Computed values

At the hybrid DFT (HSE06) level, a B-on-N antisite complexed with an O-for-N substitution in h-boron nitride in P6_3/mmc (at the measured lattice, charge 0, spin 1/2, about C1 symmetry, nucleus: B with 3 B at 1.55 to 1.58 Å, part of the defect and with the most spin) (remark: in a test radical the isotropic part was over 25% off the all-electron value) shows an A(¹¹B) principal value (smallest in magnitude) of 6.27 MHz, a middle ¹¹B hyperfine tensor eigenvalue (ordered by magnitude) of 6.46 MHz, a largest-magnitude principal value of the ¹¹B hyperfine tensor of 79.3 MHz and a core-polarization contribution to the ¹¹B isotropic hyperfine coupling constant of -29.0 MHz.

At the hybrid DFT (HSE06) level, a B-for-Si substitution complexed with an O monovacancy in zircon-type hafnium silicate (charge +2, spin 1/2, about Cs symmetry, nucleus: B with 3 O at 1.34 to 1.41 Å, part of the defect, 1.41 Å from the atom with the most spin) (remark: in a test radical the isotropic part was over 25% off the all-electron value) shows an A(¹¹B) principal value (smallest in magnitude) of -17.9 MHz, a middle ¹¹B hyperfine tensor eigenvalue (ordered by magnitude) of -29.3 MHz, a largest-magnitude principal value of the ¹¹B hyperfine tensor of -34.0 MHz and a core-polarization contribution to the ¹¹B isotropic hyperfine coupling constant of 2.23 MHz.